Simulation summary

formula; case; theory; remark; zinc-67 quadrupolar coupling C_Q [MHz]; EFG tensor asymmetry
amorphous In-Zn oxide (In:Zn = 1:2); "Zn atom (bonded to 4 O; 2.87 Å from the defect) at interstitial H (charge +1; as a hydroxyl; nearest metals Zn at 2.5 Å, Zn at 2.6 Å, Zn at 2.6 Å, Zn at 2.7 Å and Zn at 2.9 Å)"; r²SCAN; "such values missed their lab check; a learned potential made the glass"; -20.3; 0.32